Calculated properties

the gas-phase dissociative electron attachment e⁻ + RuCpMe → RuCp + CH3⁻
functional: r²SCAN-D4//ωB97X-D3(BJ)
remark: not checked against measurements
thermochemical threshold Eth(0 K): 3.03 eV

RuI(CO) + I⁺ + 2e⁻ channel in the electron ionization of gas-phase RuI2(CO)
functional: CCSD(T)//ωB97X-D3(BJ)
remark: not checked against measurements; includes a large, rough spin-orbit shift; a ground state's spin is unsure
thermochemical threshold Eth(0 K): 12.64 eV

the gas-phase ion-pair formation e⁻ + IrFCl3 → IrFCl2⁺ + Cl⁻ + e⁻
functional: B2GP-PLYP-D3(BJ)//ωB97X-D3(BJ)
remark: not checked against measurements; a ground state's spin is unsure
thermochemical threshold Eth(0 K): 8.58 eV

gas-phase dissociative electron attachment e⁻ + InH2(NEt2) → InH(NEt2) + H⁻
functional: CCSD(T)//ωB97X-D3(BJ)
remark: not checked against measurements
thermochemical threshold Eth(0 K): 2.32 eV

PbOF + F⁺ + 2e⁻ channel in the electron ionization of gas-phase PbOF2
functional: PBE0-D3(BJ)//ωB97X-D3(BJ)
remark: not checked against measurements
thermochemical threshold Eth(0 K): 19.52 eV

the gas-phase dissociative ionization e⁻ + SiF(NCO) → Si(NCO)⁺ + F + 2 e⁻
functional: CCSD(T)//ωB97X-D3(BJ)
remark: not checked against measurements
thermochemical threshold Eth(0 K): 13.25 eV

the gas-phase dissociative electron attachment e⁻ + GeCl2(NCMe) → GeCl(NCMe) + Cl⁻, NCMe: acetonitrile
functional: r²SCAN-D4//ωB97X-D3(BJ)
remark: not checked against measurements
thermochemical threshold Eth(0 K): 0.39 eV

the gas-phase dissociative electron attachment e⁻ + CFI2 → CFI + I⁻
functional: B2GP-PLYP-D3(BJ)//ωB97X-D3(BJ)
remark: not checked against measurements
thermochemical threshold Eth(0 K): -1.39 eV